Calculated properties

tetragonal PtSi in I4/mcm, #140 by r2SCAN => density 9.45 g/cc, energy of cohesion 5.78 eV atom⁻¹, electronic DOS g(E_F) 0.151 per eV per atom; vs measured: PtSi (orthorhombic, Pnma): density 12.4 g/cm³ (298 K)
Be2HfN2 in P63/mmc by r2SCAN => density 8.82 g/cc, energy relative to the most stable decomposition products 179 meV atom⁻¹, energy of cohesion 5.94 eV atom⁻¹
SrCuSb in P63/mmc, no spin by r²SCAN+rVV10 => density 5.89 g/cc, energy of cohesion 3.79 eV atom⁻¹
monoclinic SnHfS4 in P2/m, #10 by r²SCAN+rVV10 => density 5.14 g/cc, energy of cohesion 4.85 eV atom⁻¹
monoclinic Ga3InGe2S2 in Pc, #7 by r2SCAN => density 4.72 g/cc, energy relative to the most stable decomposition products 35 meV atom⁻¹
gamma′-V2O5 in Pnma by r2SCAN => density 3.13 g/cc, energy relative to the most stable decomposition products 19 meV atom⁻¹, energy of cohesion 5.82 eV atom⁻¹; vs measured: V2O5 (Pmmn): density 3.357 g/cm³, cohesive energy 5.56 eV per atom
Sr2HgO3 in R-3m by r²SCAN+rVV10 => density 6.28 g/cc, energy relative to the most stable decomposition products 7 meV atom⁻¹, energy of cohesion 4.45 eV atom⁻¹
N-phase NbNaO3 by r2SCAN => density 4.55 g/cc, energy relative to the most stable decomposition products -51 meV atom⁻¹, energy of cohesion 5.94 eV atom⁻¹; vs measured: NbNaO3 (orthorhombic, Pbcm): density 4.55 g/cm³
tetragonal Pd6CaNa in P4/mmm, #123 by r2SCAN => density 8.90 g/cc, energy relative to the most stable decomposition products 103 meV atom⁻¹, energy of cohesion 3.74 eV atom⁻¹, electronic DOS g(E_F) 1.00 per eV per atom
Na4B2O5 in C2/c by r2SCAN => density 2.31 g/cc, energy relative to the most stable decomposition products 93 meV atom⁻¹, energy of cohesion 4.98 eV atom⁻¹
monoclinic GaIr4Ge3 in Pm, #6 by PBEsol => density 14.16 g/cc, electronic DOS g(E_F) 0.54 per eV per atom
rhombohedral NiMgF6 in R-3, #148 by r²SCAN+rVV10 => density 3.84 g/cc, energy relative to the most stable decomposition products -81 meV atom⁻¹, energy of cohesion 4.04 eV atom⁻¹
monoclinic Pt2NiMo3 in P21/m, #11 by r2SCAN => density 14.12 g/cc, energy relative to the most stable decomposition products 17 meV atom⁻¹, energy of cohesion 5.69 eV atom⁻¹, electronic DOS g(E_F) 0.76 per eV per atom
triclinic NbTi8Si15O47N in P1, #1 by r2SCAN => density 3.24 g/cc, energy relative to the most stable decomposition products 42 meV atom⁻¹, energy of cohesion 6.54 eV atom⁻¹
rhombohedral MnAs2F12 in R-3, #148 by r²SCAN+U+rVV10 => density 3.91 g/cc, energy relative to the most stable decomposition products -56 meV atom⁻¹
triclinic Be2GeSi7O18 in P1, #1 by r2SCAN => density 2.86 g/cc, energy of cohesion 6.23 eV atom⁻¹
AgTe in Pmmn by r²SCAN+D4 => density 7.57 g/cc, electronic DOS g(E_F) 0.388 per eV per atom; vs measured: AgTe (empressite, Pnma): density 7.51 g/cm³ (298 K, specific gravity)
hexagonal BeNaP in P63/mmc, #194 by r²SCAN+rVV10 => density 2.07 g/cc, energy relative to the most stable decomposition products -114 meV atom⁻¹, energy of cohesion 3.45 eV atom⁻¹
hexagonal Ga3Sc6Au2AgO15 in P-6m2, #187 by r2SCAN => density 6.10 g/cc, energy relative to the most stable decomposition products 19 meV atom⁻¹, energy of cohesion 5.86 eV atom⁻¹
monoclinic N3H12Ti4O6F7 in C2, #5 by r²SCAN+rVV10 => density 3.12 g/cc, energy relative to the most stable decomposition products 107 meV atom⁻¹, energy of cohesion 4.65 eV atom⁻¹
La4Cu2O in I4/mmm by r²SCAN+rVV10 => density 6.59 g/cc, energy relative to the most stable decomposition products 50 meV atom⁻¹, energy of cohesion 4.94 eV atom⁻¹, electronic DOS g(E_F) 0.84 per eV per atom
cubic Al3Ag5Se6I2 in I-43m, #217 by r²SCAN+rVV10 => density 5.35 g/cc, energy relative to the most stable decomposition products 30 meV atom⁻¹, energy of cohesion 3.45 eV atom⁻¹
WMoO6 in P21/c by r²SCAN+U => density 5.59 g/cc, energy relative to the most stable decomposition products 32 meV atom⁻¹
MgSi2B12 in Pnma by r2SCAN => density 2.48 g/cc, energy relative to the most stable decomposition products -29 meV atom⁻¹, energy of cohesion 5.82 eV atom⁻¹
rhombohedral RhFe3Zn2O8 in R-3m, #166 by r²SCAN+U => density 5.81 g/cc, energy relative to the most stable decomposition products -7 meV atom⁻¹
tetragonal Pb3O4 in P-421c, #114 by r2SCAN => density 8.57 g/cc, energy relative to the most stable decomposition products 28 meV atom⁻¹, energy of cohesion 3.97 eV atom⁻¹; vs measured: Pb3O4 (minium, P42/mbc): density 9.1 g/cm³ (given as specific gravity); Pb3O4 (tetragonal, P42/mbc): cohesive energy 3.3927 eV per atom (0 K)
rhombohedral Al2F7 in R3m, #160 by r2SCAN => density 2.75 g/cc, energy relative to the most stable decomposition products 24 meV atom⁻¹, energy of cohesion 4.89 eV atom⁻¹
rhombohedral BaGeC in R-3m, #166 by r2SCAN => density 4.76 g/cc, energy relative to the most stable decomposition products 177 meV atom⁻¹, energy of cohesion 4.83 eV atom⁻¹, electronic DOS g(E_F) 0.04 per eV per atom
MgZn2Cl6 in Pmmn by r²SCAN+rVV10 => density 2.79 g/cc, energy relative to the most stable decomposition products 45 meV atom⁻¹, energy of cohesion 3.10 eV atom⁻¹
cubic Ca2SiSe4 in Fd-3m, #227 by r2SCAN => density 3.87 g/cc, energy relative to the most stable decomposition products 186 meV atom⁻¹, energy of cohesion 4.08 eV atom⁻¹
hexagonal Ir3Co17Th4 in P-62m, #189 by r2SCAN => density 11.73 g/cc, energy relative to the most stable decomposition products 87 meV atom⁻¹, energy of cohesion 5.44 eV atom⁻¹, electronic DOS g(E_F) 0.77 per eV per atom
rhombohedral Ta2Cr2O11 in R-3m, #166 by r²SCAN+rVV10 => density 5.08 g/cc, energy relative to the most stable decomposition products -8 meV atom⁻¹, energy of cohesion 6.08 eV atom⁻¹